Calculated properties

CrB-type ScSi (Cmcm, no. 63), uniaxial [010] strain of -3%; GAM; lowest q = 0 optical phonon frequency ν_opt (minus sign if imaginary): 232.2 1/cm
tetragonal Au2Ba2CoO2Se2 (I4/mmm, no. 139); PBEsol; theoretical density: 8.988 g/cc; mean NN distance: 2.508 Å; a-axis lattice constant: 4.039 Å; unit cell dimension c: 20.78 Å; mean distance d_avg of the 8 nearest atoms from the Au site: 2.809 Å